{"formula": "Li2CN2", "sg": "I4/mmm", "xc": "r²SCAN", "bulk over shear modulus": 3.40, "longitudinal sound speed [km/s]": 6.92, "transverse sound speed [km/s]": 3.18, "mean sound speed [km/s]": 3.58, "Debye temperature [K]": 471, "minimum lattice thermal conductivity [W/(m K)]": 1.4}
{"formula": "FeGeSe", "sg": "P2_1/c", "xc": "r²SCAN", "bulk over shear modulus": 1.22, "longitudinal sound speed [km/s]": 6.01, "transverse sound speed [km/s]": 3.76, "mean sound speed [km/s]": 4.14, "Debye temperature [K]": 495, "minimum lattice thermal conductivity [W/(m K)]": 1.2}
{"formula": "Sn2TeSe6", "sg": "C2/m", "xc": "r2SCAN+rVV10", "bulk over shear modulus": 1.72, "longitudinal sound speed [km/s]": 3.07, "transverse sound speed [km/s]": 1.76, "mean sound speed [km/s]": 1.95, "Debye temperature [K]": 194, "minimum lattice thermal conductivity [W/(m K)]": 0.41}
{"formula": "Y3RuSi3", "sg": "C2/m", "xc": "r²SCAN", "remark": "metallic, and in good metals electrons carry most of the heat", "bulk over shear modulus": 1.48, "longitudinal sound speed [km/s]": 6.08, "transverse sound speed [km/s]": 3.62, "mean sound speed [km/s]": 4.01, "Debye temperature [K]": 438, "minimum lattice thermal conductivity [W/(m K)]": 1.0}